Simulation summary

At the DFT (PBEsol) level, Mn₂FeB₂ (space group Cmmm) shows a calculated band gap of 0.00 eV. At the AM05 level, Na₂InI₃ (space group Immm) shows a volume of 37.2 Å³ per atom. At the DFT (PBEsol) level, MoPt₂Cu (space group Pmmm) shows a volume of 14.1 Å³ per atom. According to DFT-LDA, HgZnSeTe (space group I212121) (at 8 GPa) has a volume of 24.6 Å³ per atom.